Task: estimate the rev-vdW-DF2 result for SiHN(CH<sub>3</sub>)<sub>2</sub>* → N(CH<sub>3</sub>)<sub>2</sub>* + SiH* on the Si-terminated HfSi(210) surface (b < c < a).
Answer: length of the breaking N-Si bond in the transition state 2.73 angstrom, magnitude of the imaginary frequency at the transition state in the rigid-slab approximation 108 cm⁻¹, total net Bader charge of the adsorbed species in the TS geometry -0.81 e and zero-point energy contribution to the forward activation barrier -0.05 eV

Q: What does rev-vdW-DF2 give for SiClN(CH<sub>3</sub>)<sub>2</sub>(ads) → N(CH<sub>3</sub>)<sub>2</sub>(ads) + SiCl(ads) on NbSi<sub>2</sub>(10-12) with Si termination?
A: The length of the breaking N-Si bond in the transition state is 2.69 angstrom, the magnitude of the imaginary frequency at the transition state in the rigid-slab approximation is 137 cm⁻¹, the total net Bader charge of the adsorbed species in the TS geometry is -0.90 e and the zero-point energy contribution to the forward activation barrier is -0.05 eV.

Task: estimate the rev-vdW-DF2 result for the reaction SiN* → N* + Si* on Ni-terminated δ-Ni2Si(100) (axes b < a < c).
Answer: length of the breaking N-Si bond in the transition state 2.44 angstrom, magnitude of the imaginary frequency at the transition state in the rigid-slab approximation 123 cm⁻¹, total net Bader charge of the adsorbed species in the TS geometry -0.96 e and zero-point energy contribution to the forward activation barrier -0.03 eV

Task: estimate the rev-vdW-DF2 result for the reaction SiH2N(CH3)2* → N(CH3)2* + SiH2* on Mo(111).
Answer: length of the breaking N-Si bond in the transition state 2.60 angstrom, magnitude of the imaginary frequency at the transition state in the rigid-slab approximation 132 cm⁻¹, total net Bader charge of the adsorbed species in the TS geometry -0.82 e and zero-point energy contribution to the forward activation barrier -0.08 eV